Computed values

When trigonal In<sub>2</sub>AlSbAs<sub>2</sub>(11-20) (P3m1, #156) (8.7 Å slab) is calculated with HSE, the electron affinity is 3.74 eV.

We ran GGA-PBEsol on tetragonal NaLiCl<sub>2</sub>(110) (P4/mmm, #123) (5.4 Å slab) and found that its mean distance to the nearest neighbour is 2.540 Å, its distance between the film's outermost nuclei is 2.940 Å and its shortest distance between two atoms is 2.393 Å.

When a bromine substitutional on selenium (Br<sub>Se</sub>) (site 3 of 4) in trigonal MoSSe (P3m1, #156) (25% Br substitution) is calculated with PBE+D3(BJ), the lattice constant a is 3.204 Å, the lattice constant c is 25.25 Å, the mean distance from the doped site to its 3 nearest neighbours is 2.689 Å and the change in volume per atom is 1.322 %.

We ran GGA-PBEsol on the (100) surface plane of tetragonal lanthanum copper oxyselenide (LaCuOSe) (P4/nmm, #129) (8.1 Å slab) and found that its calculated smallest direct gap is 1.415 eV. When bulk LaCuOSe (ZrCuSiAs type, P4/nmm) is measured, the band gap is 2.8 eV.